First-principles data

DFT (PBEsol) predicts that the band of the Si-O stretch of OH bonded to Si (the lower in wavenumber of 2 such; 2 modes per cell) at the reacting site after the step O-H* + Mo(NMe2)4 → O-Mo(NMe2)3* + HNMe2 on α-cristobalite SiO2(101) with a single-silanol density of 4.9 nm⁻² (A_cell = 1.6 nm²) (remark: the product may have lower forms) has a mean length of the bonds involved in the stretch of 1.639 Å.